First-principles data

Compound, Space group, System, Method, Result
hafnium platinum germanide (HfPtGe), Pnma, -, r²SCAN, blueshift of the highest-frequency Raman-active mode under 1% linear compression 13.8 cm-1
manganese titanium selenide (MnTiSe4), P-3m1, -, r²SCAN, formation energy per atom -0.99 eV/atom
Zn2PN3, Cmc21, "temperature: 300, mass of: Zn, mass: 24.3", "Boltzmann equation in r2SCAN, with Zn's mass set to 24.3", "coherence fraction κC/(κP + κC) at room temperature from r2SCAN BTE calculations with one element's mass modified 0.76 %; relative weight of four-phonon processes in the scattering of heat-conducting phonons at room temperature after changing the mass of one atomic species (r2SCAN Boltzmann transport) 3.3 %; κ-weighted median phonon MFP at room temperature with mass substitution on one element (Boltzmann transport, r2SCAN meta-GGA) 214.9 nm; κph,a (300 K, r2SCAN BTE, modified mass for one atomic species) 39.27 W/mK; b-axis lattice thermal conductivity at room temperature (BTE, r2SCAN) with the atomic mass of one element changed 39.32 W/mK; κph ∥ c (300 K, phonon BTE, DFT-r2SCAN, modified mass for one element) 48.17 W/mK"
ZnGaAlTe4, I-4, -, r²SCAN, volume per atom 30.9 Å³ per atom
(10-10)-oriented intermetallic ThCo2Ga3 surface, P6/mmm, -, r²SCAN, surface energy γ 1.44 J/m²
lithium strontium iron nitride (LiSr2Fe2N3), C2/c, -, HSE, computed direct band gap 1.63 eV
intermetallic YCoCu, Imma, -, r²SCAN, modulus of elasticity in shear 38 GPa; elastic modulus 100 GPa
Cd4TeS3, R3m, -, "a calculation of effective masses (r2SCAN on HSE06's structure, without spin-orbit coupling)", energy of the lowest opposite-spin conduction state above the conduction band minimum 0.00 eV; vertical energy gap from the conduction band edge to the next band up 1.41 eV; minimum splitting between the top two valence bands near the VBM 0.00 eV; mh* along the lightest direction 0.50 m_0; abs(Ev↑ − Ev↓) 0.00 eV; vertical energy spacing from the valence band edge to the next band below 0.00 eV